crystal, symmetry, system, theory, computed HOMO-LUMO energy gap ΔE_HL [eV]
Cu3AsS4, Pmn21, "Ti_{As}, substituted fraction x = 1/4", HSE, 0.000
Li2MnSnSe4, I-4, "Se_{i}×, 32-atom supercell", DFT-LDA, 0.319
Pb4Sn4S7Se, Pm, -, GGA-PBEsol, 0.000
stannite Cu2CdSnTe4, -, "P_{Cd}, substituted fraction x = 1/4", EV93, 0.000